DFT results

NiMoB$_{2}$ (P2$_{1}$/m), (010) surface plane, d$_{slab}$ = 7.6 Å by r²SCAN+rVV10 -> density of states within about 0.2 eV of the Fermi level 0.433 states/eV per atom
Nb$_{2}$Hf$_{3}$C$_{3}$N$_{2}$ (I4/mmm) by r²SCAN+SOC -> density of states within about 0.2 eV of the Fermi level 0.309 states/eV per atom